Calculated properties

Compound  Symmetry  Case  Theory  Remark  Result
bixbyite In2O3  Ia-3  N on O's site next to a vacancy of In, charge +1, spin 1/2, on the In site with 6 O at a mean 2.19 Å, about C1 symmetry, nucleus: In with 5 O at 2.09 to 2.24 Å, 3.45 Å from the atom with the most spin  HSE  this charge is never the stable one; the isotropic part lacks core polarization  isotropic ¹¹⁵In hyperfine coupling a 6.40 MHz; axial ¹¹⁵In hyperfine coupling b (A∥ = a + 2b) 0.91 MHz
4H-SiC  P6₃mc  defect pair of Si-site Mg and Si-site vanadium, 4H polytype, charge -2, spin 1/2, on the quasi-cubic site of Si and the quasi-cubic site of Si, about C1 symmetry, nucleus: C with 2 Si at 1.81 to 1.82 Å, 1 V at 1.85 Å and 1 Mg at 2.11 Å, 1.85 Å from the atom with the most spin  DD-PBE0 on HSE06 geometries  -  isotropic ¹³C hyperfine coupling a -23.4 MHz; axial ¹³C hyperfine coupling b (A∥ = a + 2b) -4.28 MHz; net spin on the atom (in its Voronoi cell) -0.046 electrons
cubic BAs  -  B-site Ni (NiB), net magnetization 3 μB (q = 0), 2 μB (q = -1)  DD-r²SCAN  the carrier changes its orbital on the way; such barriers missed their lab check, and real ones can be far lower  Marcus capture barrier (electron capture at charge 0) 1.76 eV; Marcus capture barrier (hole capture at charge -1) 0.39 eV
oxygen vacancy with incorporated sulfur near the interface between amorphous SiO₂ and the amorphous InGaZnO₄ beneath it  -  0.3 Å into the a-SiO₂ from interface 1  HSE  one site in one model; its depth differs with its charge  net spin moment (charge state +3) 1 μB; length of the S atom's shortest bond, to O (charge state +3) 1.598 Å; intrinsic atomic orbital (IAO) charge of the S atom (charge state +3) 0.50 e; largest Hirshfeld spin of one atom, on S (charge state +3) 0.64 μB
reaction Al(CH3)2Cl* → Al(CH3)Cl* + CH3* on Al/Ni-terminated NiAl(110) precovered with 2.4 dmap per nm²  -  1.64 nm² cell, dmap: 1-dimethylamino-2-propoxide  r²SCAN+rVV10//rev-vdW-DF2  the same calculation in rev-vdW-DF2 missed its lab check on clean surfaces' barriers; the layer has a lower arrangement that the search missed; the barrier may be too high, as the path starts above the reactants' lowest state; the layer rearranges into a higher form than its reference, and a lower one may exist  activation barrier from the adsorbed reactant 0.26 eV
amorphous-phase Ga₂O₃  -  reaction Ga-O + H2 → Ga-H + H-O of one molecule with one Ga-O bond, post-reaction configuration for one typical 1.87 Å bond, original first shell of the attacked Ga: 4 O, of the leaving O: 3 Ga at 111° and 121° to the bond  r²SCAN+rVV10  a learned potential made the glass; other bonds change too; reducing the cations instead may be far more favourable  Bader charge of the attacked Ga 1.86 e; Bader charge of the leaving O -1.32 e; Bader charge of the molecule's attacking H -0.48 e; Bader charge of the transferred H 0.64 e
Si(100)-(2×1) with two F atoms per dimer, one at each end  -  surface F atom (bonded to Ta of the adsorbate; 0.9 Å above the adsorbate-free surface's top heavy atom) beside reacted Ta(NMe2)5 (split into C8H24FN4Ta (with F from the slab, with no bond to the surface) and C2H6N (on Si)), adsorbate coverage of 0.85 per nm²  r²SCAN+rVV10  other products may be lower  bond length F-Ta (to the adsorbate) 1.95 Å
ferroelectric Pca2_1 HfO₂(111) film sandwiched between Ru(0001) electrodes under short-circuit conditions  -  6 cation planes thick, hcp Ru strained to fit the film, abrupt single-domain model, polarization counted from cubic fluorite, with 1/2 N added for each outermost cation at its top interface, polarized toward the top interface  TASK on r²SCAN+rVV10 geometries  not checked against measurements  shift of the top interface's electron barrier from the stoichiometric interface's 0.21 eV
CHCH₂NH₂(ads) on CoSi₂(110) with Co/Si termination  -  -  rev-vdW-DF2  this method missed its lab check  formation energy (against CH4(g), NH3(g) and H2(g)) 0.99 eV
ordered Hf₀.₅Zr₀.₅O₂  Pc  defect pair of Hf-site La and an O vacancy (LaHf–VO), polar orthorhombic phase, Hf and Zr in alternate (001) planes, charge +1, on the O site with 2 Hf at 2.04 to 2.13 Å and 1 Zr at 2.17 Å, atom: Hf with 6 O at 1.99 to 2.23 Å, 2.4 Å from the defect  HSE06 ΔSCF on r²SCAN geometries  such values missed their lab check, which had only other elements; the frozen core may make Hf's shifts 10 to 20% too large  core-level Hf 4f binding-energy shift (relative to the perfect crystal) 0.18 eV
β-Si3N4(0001) with 6.0 NH2 and 6.0 NH per nm²  -  band of the Si-N stretch of NH2 bonded to Hf and Si (4 modes per cell) at the reacting site before the step N-HfCl(NH2)2* + NH3 → N-Hf(NH2)3* + HCl (earlier: HfCl4 binds at N-H and loses Cl as HCl, then NH3 replaces the grafted group's Cl with NH2, releasing HCl (twice)), 1.5 nm² cell  rev-vdW-DF2  not checked against measurements; less sure, as it couples to atoms that were held  infrared intensity (per cell, field normal to the surface) 21 km/mol
θ-Al₂O₃  C2/m  defect pair of O-site F and O-site F (FO–FO), ground-state configuration in each charge state  r²SCAN  the supercell may bias an open shell's anisotropy; not checked against measurements  slope of the formation energy with tensile biaxial strain in the (001) plane (charge -1, Fermi level at the valence band top) -52 meV/%; slope of the formation energy with tensile strain under uniaxial stress along [100] (charge -1, Fermi level at the valence band top) -30 meV/%
elementary step SiF₄* → SiF₃* + F* on RuSi(110) (CsCl structure, Ru/Si termination) precovered with 14.4 Si nm⁻²  -  0.97 nm² of surface per periodic cell  rev-vdW-DF2  -  Si-F distance in the transition state (breaking bond) 1.79 Å; magnitude of the transition state's imaginary frequency (rigid slab) 52 cm-1; net Bader charge on the adsorbate in the transition state -0.58 e; zero-point correction to the forward barrier -0.04 eV
wurtzite GaN  P63mc  B on Ga's site next to Mn on Ga's site, charge 0, C1 symmetry  HSE06 at r²SCAN's lattice  -  mean distance from B to 4 N neighbours (for the defect's B) 1.656 Å
NO on the Ru(0001) surface at a hexafluoroacetylacetonate precoverage of 1.3 nm⁻²  -  1.59 nm² cell, hfac: hexafluoroacetylacetonate  rev-vdW-DF2  -  net Bader charge on the adsorbate -0.65 e; work function change on adsorption 0.15 eV; highest harmonic wavenumber of the adsorbate 1398 cm-1
Ga-Zn-O in the amorphous phase (Ga:Zn at. ratio 5:1)  -  O atom (neighbours Ga at 1.85 Å (which has 4 O), Ga at 1.86 Å (3 O), Ga at 1.89 Å (4 O); 2.87 Å from the defect) at an O vacancy holding one H (charge 0; as H on metal; the missing O was bonded to 3 Ga; nearest metals Ga at 1.6 Å, Ga at 1.7 Å, Ga at 2.3 Å, Ga at 3.3 Å and Ga at 3.4 Å)  LAK on r²SCAN geometries  not checked against measurements; a learned potential made the glass; this form is never the stable one in HSE06  isotropic ¹⁷O hyperfine coupling -50.3 MHz; principal ¹⁷O hyperfine value (smallest in size) -45.1 MHz; principal ¹⁷O hyperfine value (middle in size) -45.1 MHz; principal ¹⁷O hyperfine value (largest in size) -60.6 MHz